{"formula": "ZrNiSb", "sg": "Pnma, No. 62", "xc": "r²SCAN", "formation energy per atom [eV per atom]": -0.69}